First-principles data

## Mg4La2PtAg (Amm2), (010) surface, 6.6 Å film
PBEsol results
D(E) averaged from about 0.2 eV below to about 0.2 eV above E_F: 0.730 states/eV per atom

## tetragonal Ag-Sn compound AgSn(100) (I4/m, No. 87), slab thickness = 10.6 Å
r2SCAN results
D(E) averaged from about 0.2 eV below to about 0.2 eV above E_F: 0.434 states/eV per atom